First-principles data

crystal & space group & theory & mean atomic volume [Å³/atom] \\
\hline
LuZnNO & P4/mmm & HSE06 & 12 \\